DFT results

r²SCAN+rVV10 gives epitaxial SrHfO$_3$ on top of Ge(001), with 4 added O atoms (remark: an idealized interface; not checked against measurements) an inverse interface capacitance (electronic and ionic response) of 8.4 m²/F and an EOT increase with ions allowed to relax of 2.9 Å.
r²SCAN+rVV10 gives orthorhombic SrHfO$_3$(010) on top of cubic VN(100) (remark: an idealized interface; this method failed its lab check) an inverse interface capacitance (electronic and ionic response) of 0.1 m²/F and an EOT increase with ions allowed to relax of 0.0 Å.
r²SCAN+rVV10 gives antiferroelectric PbZrO$_3$(001) (distorted by relaxation) on top of cubic Fe(100) (remark: it rests on a soft mode; an idealized interface; this method failed its lab check) an inverse interface capacitance (electronic and ionic response) of -0.6 m²/F and an EOT increase with ions allowed to relax of -0.2 Å.
r²SCAN+rVV10 predicts that cubic BaF$_2$(111) on top of cubic Ir(110) (remark: an idealized interface; this method failed its lab check) has an inverse interface capacitance (electronic and ionic response) of -1.0 m²/F and an EOT increase with ions allowed to relax of -0.3 Å.
r²SCAN+rVV10 gives Aea2 Si2CN4(100) on Fm-3m Pd(111) (remark: an idealized interface; this method failed its lab check) an inverse interface capacitance (electronic and ionic response) of -1.9 m²/F and an EOT increase with ions allowed to relax of -0.7 Å.
r²SCAN+rVV10 predicts that tetragonal MgF$_2$(101) on top of face-centered cubic Rh(111) (remark: an idealized interface; this method failed its lab check) has an inverse interface capacitance (electronic and ionic response) of -2.4 m²/F and an EOT increase with ions allowed to relax of -0.8 Å.
r²SCAN+rVV10 predicts that Fm-3m ZrO2(110) on Im-3m W(110) (remark: it rests on a soft mode; an idealized interface; this method failed its lab check) has an inverse interface capacitance (electronic and ionic response) of -0.2 m²/F and an EOT increase with ions allowed to relax of -0.1 Å.
r²SCAN+rVV10 predicts that HfO$_2$(011) (Pbca) on top of tetragonal Mo$_2$N(101), which rearranged (remark: an idealized interface; this method failed its lab check) has an inverse interface capacitance (electronic and ionic response) of 0.3 m²/F and an EOT increase with ions allowed to relax of 0.1 Å.
r²SCAN+rVV10 predicts that hexagonal AlN(10$\bar{1}$0) on top of rock-salt NbN(100) (remark: an idealized interface; this method failed its lab check) has an inverse interface capacitance (electronic and ionic response) of -1.3 m²/F and an EOT increase with ions allowed to relax of -0.4 Å.
r²SCAN+rVV10 predicts that cubic LaAlO$_3$(110) (distorted by relaxation) on top of fcc Cu(111) (remark: an idealized interface; this method failed its lab check) has an inverse interface capacitance (electronic and ionic response) of 0.7 m²/F and an EOT increase with ions allowed to relax of 0.3 Å.
r²SCAN+rVV10 gives α-CaF$_2$(111) on top of cubic Fe(111) (remark: an idealized interface; this method failed its lab check) an inverse interface capacitance (electronic and ionic response) of 0.1 m²/F and an EOT increase with ions allowed to relax of 0.0 Å.
r²SCAN+rVV10 predicts that orthorhombic SrZrO$_3$(001) on top of cubic NiAl(110) (remark: it rests on a soft mode; an idealized interface; this method failed its lab check) has an inverse interface capacitance (electronic and ionic response) of 1.2 m²/F and an EOT increase with ions allowed to relax of 0.4 Å.